[PET-MAD-S 1.6 (machine-learned potential)] AlN₃Sc₂ (C2/m, no. 12): formation enthalpy = -1.86 eV per atom
[PBE] ZrSiO4 (I41/amd): formation enthalpy = -3.15 eV per atom [measured: formation enthalpy -1990 kJ/mol (tetragonal)]
[PBE+D3(BJ)] ordered W₀.₂₅Mo₀.₇₅Se₀.₂₅S₁.₂₅Te₀.₅ (Pm, no. 6): formation enthalpy = -0.73 eV per atom
[PBE] ordered Ge₀.₂₅Sn₀.₇₅O₂ (P3, no. 143): formation enthalpy = -1.36 eV per atom
[PBE] CoFeNi₂ (Pmmm, no. 47) (remark: doubtful: it includes the strain energy of another functional's geometry): formation enthalpy = 0.03 eV per atom
[PET-OMAD-S (machine-learned potential)] SnGe2Si3N8 (Pm): formation enthalpy = -0.58 eV per atom
[PBEsol] In₃Lu (Pm3̄m, no. 221): formation enthalpy = -0.38 eV per atom
[MACE-MPA-0 (machine-learned potential)] Al₂GaIn₃O₁₂Zn₃ (Cm, no. 8): formation enthalpy = -2.06 eV per atom
[PET-OMat-S (machine-learned potential)] TiZrGeSi3 (C222): formation enthalpy = -0.49 eV per atom
[PET-OMat-S (machine-learned potential)] ordered InAs₀.₅Sb₀.₅ (Pmn2₁, no. 31): formation enthalpy = -0.16 eV per atom
[PBEsol] ordered Sn₀.₅Ge₀.₅ (F4̄3m, no. 216): formation enthalpy = 0.03 eV per atom
[PBEsol] Ti2Nb2C3N (I4/mmm): formation enthalpy = -1.04 eV per atom